tetragonal KAgH3 in I4/mmm by DFT-r2SCAN -> m_h* (harmonic average over directions) 0.206 mₑ, highest Γ-point phonon frequency of the simulation cell 1465 cm⁻¹
rhombohedral BaCa3Sn8 in R32 by PET-MAD-S 1.6 (machine-learned potential) (remark: without LO-TO splitting) -> highest phonon wavenumber at q = 0 (without LO–TO splitting) 181 cm⁻¹
tetragonal La2SnPbO2 in P4mm by BEEF-vdW (remark: doubtful) -> N(E) within ~0.4 eV of E_F 0.321 states/eV per atom
LiCuZnSnS2Se2 in P1 by DFT-HSE06 -> average volume per atom 22 Å^3/atom
monoclinic CdV2O6 in C2/m, on the lattice of ZnV2O6 by DFT-PBEsol (remark: without LO-TO splitting) -> highest phonon wavenumber at q = 0 (without LO–TO splitting) 982 cm⁻¹
triclinic K3RbSnGeAs4 in P1 by vdW-DF2 -> average volume per atom 36 Å^3/atom
Na2SrAsF in P4/mmm by DFT-HSE06 -> calculated direct band gap 1.325 eV
MoSi2-type Ti2Pd by DFT (LDA) -> minimum optical phonon frequency ω_min at the Γ point (imaginary modes negative) 162.8 cm⁻¹
Sr2LaTaSe6 in R-3, on the lattice of Ba2LaTaSe6 by DFT-PBEsol (remark: without LO-TO splitting) -> highest phonon wavenumber at q = 0 (without LO–TO splitting) 233 cm⁻¹
Rb2NaMgF6 in Fm-3m by DFT-PBEsol -> bulk elastic modulus 40 GPa
orthorhombic K2SrCdBiSb in I212121, on the lattice of K2CaCdBiSb by DFT-r2SCAN -> calculated direct band gap 0.823 eV
orthorhombic TaNbC2 in Pmmn by DFT-r2SCAN -> a 3.170 angstrom, lattice parameter b 4.460 angstrom, lattice parameter c 6.339 angstrom, ρ 11.04 g/cm^3, mean nearest-neighbour (NN) spacing 2.223 angstrom
Cd2ZnSeSTe in C2 by WC -> m_e* 0.06 mₑ
cubic PtPdAl2 in Fm-3m by DFT (LDA) (remark: without LO-TO splitting) -> highest phonon wavenumber at q = 0 (without LO–TO splitting) 309 cm⁻¹
rhombohedral MgPb2ZnTe4 in R3m by MACE-MPA-0 (machine-learned potential) (remark: without LO-TO splitting) -> highest phonon wavenumber at q = 0 (without LO–TO splitting) 238 cm⁻¹
BaScCuSe3 in Cmcm, on the lattice of BaScCuS3 by DFT-r2SCAN -> mean nearest-neighbour (NN) spacing 2.540 angstrom, first-shell ⟨d⟩ at the Se site 2.458 angstrom